Calculated properties

Calculations on rhombohedral LiMgH3 (space group #161) with the RPA on a reaction (on r2SCAN's orbitals) yield a reaction energy for H2 release in the random phase approximation of 0.81 eV per molecule.